Simulation summary

Ni growth on Ni(111) by thermal ALD with alternating pulses of Ni(acac)2 and HCOOH, doses: 10 Pa for 2 s then 100 Pa for 10 s, with 5 s purges, acac: acetylacetonate by a mean-field microkinetic model on rev-vdW-DF2 (worse than guessing on published processes) (remark: this model missed its lab check; may miss an oxide, with no Hubbard U; the model has no sink for the precursor's carbon, so any that stays limits growth; no sign that the precursor is stable; the precursor may go on decomposing, so the real window may end far lower; the film may be impure) → high-temperature end of the ALD window for a scan from 50 to 400 °C 400 °C